Formula & Symmetry & Theory & Result \\
\hline
AuScSnS3 & #63 & HSE06 hybrid DFT & computed minimum direct energy gap 1.74 eV; computed E_g (with SOC) 0.98 eV; computed lowest direct energy gap with spin–orbit effects 1.61 eV \\
Li3MnFe2(BO3)3 & #1 & HSE06 hybrid DFT & computed minimum direct energy gap 3.58 eV \\